DFT results

1. o-hafnium oxide (Pca2$_1$), v$_{Hf}$, charge -3, spin 1/2, about C1 symmetry, nucleus: Hf with 7 O at 2.03 to 2.26 Å, 3.2 Å from the atom with the most spin: HSE06 (remark: this charge is never the stable one; the electron may be partly the host's own; the isotropic part lacks core polarization) principal ¹⁷⁷Hf hyperfine value (smallest in size) -2.81 MHz, principal ¹⁷⁷Hf hyperfine value (middle in size) -2.89 MHz, principal ¹⁷⁷Hf hyperfine value (largest in size) -3.23 MHz